Calculated properties

ruthenium monosilicide (RuSi) (Pm-3m, no. 221), under a constant hydrostatic pressure of 8 GPa, in shear on (110) along [001], other stresses relaxed, stress and strain counted from the hydrostatic state by r²SCAN → distance between the Ru-Si neighbours that the load stretches most (at 0% shear strain) 2.500 Å, distance between the Ru-Si neighbours that the load stretches most (at 1.4% shear strain) 2.517 Å, distance between the Ru-Si neighbours that the load stretches most (at 3.5% shear strain) 2.543 Å, distance between the Ru-Si neighbours that the load stretches most (at 7% shear strain) 2.592 Å, distance between the Ru-Si neighbours that the load stretches most (at 10.5% shear strain) 2.648 Å